Simulation summary

Crystal	Symmetry	Case	Theory	Result
Al2As5BIn2	Cm	-1% biaxial strain in the (001) plane	GGA-PBEsol	lattice constant a 20.64 Å; lattice constant b 3.926 Å; lattice constant c 5.743 Å; density 4.959 g/cm³; mean distance to the nearest neighbour 2.338 Å; shortest distance from As to its first shell of neighbours 2.075 Å
L12 Ni3Pt	Pm-3m	-	PET-OMat-S (machine-learned potential)	bulk modulus 207 GPa